Computed values

BiSb7 (space group R3m) by MACE-MPA-0 (machine-learned potential) -> shear modulus (Hill average) 14.46 GPa, Young's modulus (Hill average) 38.18 GPa, highest zone-centre vibration of the computed cell 157.5 cm⁻¹, energy of mixing from Bi and Sb in the R-3m structure 2.503 meV/atom, Poisson's ratio (Hill average) 0.320, longitudinal speed of sound in a polycrystal 2.863 km/s
GeMoCSn (space group P-4m2) by DFT (r2SCAN) -> formation energy 0.68 eV/atom
tetragonal TiSnO4 (space group I-4m2), +3% isotropic strain within the (001) plane by DFT-LDA -> calculated smallest direct gap 2.635 eV
tetragonal Rb2Mg2H4ClF (space group I4/mmm) by DFT (PBEsol) -> formation energy -0.99 eV/atom